First-principles data

Rh₂Si (space group Pnma), Rh-rich by 0.2 at.% / r²SCAN + dilute-defect thermodynamics (remark: this method missed its lab check on diffusion in compounds) / effective diffusion activation energy, Rh vacancy mechanism, c direction, 300 °C, including vacancy formation and migration 3.43 eV / total effective activation energy Qc for diffusion parallel to the c axis by the Si antisite/vacancy defect pair at 300 °C, sum of formation and migration terms 6.97 eV / Ea,eff for Rh_i-mediated diffusion along [001] at 300 °C (formation + migration) 4.21 eV / Ea,eff for Si_i-mediated diffusion along [001] at 300 °C (formation + migration) 5.99 eV